Computed values

1. wurtzite Al0.792B0.208N, 180° domain wall, (11-20) wall plane, {11-20} inversion domain boundary, 240 sites, one random draw of the alloy disorder: r²SCAN+rVV10 (remark: not checked against measurements; a lower form on the path isn't counted) γ_DW 356 mJ/m²
2. wurtzite Al0.870Sc0.130N, 180° domain wall, (10-10) wall plane, inversion domain boundary of zigzag IDB* type, one randomly generated alloy arrangement with 216 sites: LDA on r²SCAN+rVV10 geometries (remark: not checked against measurements) γ_DW 211 mJ/m², mean domain-wall motion barrier (rigid planar wall, one step) 480 mJ/m²
3. wurtzite AgI, 180° domain wall, (11-20) wall plane, armchair inversion domain boundary, -3% biaxial strain perpendicular to the c axis: GGA-PBEsol (remark: not checked against measurements; a lower form on the path isn't counted) γ_DW -1.1 mJ/m²
4. the 180° domain wall on (21-30) in wurtzite BN, an IDB* with a kink every 2½ cells, whose step moves those kinks, at -4% biaxial strain across the polar axis: GGA-PBEsol (remark: not checked against measurements) γ_DW 1107.8 mJ/m², barrier to domain-wall propagation by one step, whole wall moving together 696.5 mJ/m², ΔP (across the wall) 458.7 μC cm⁻²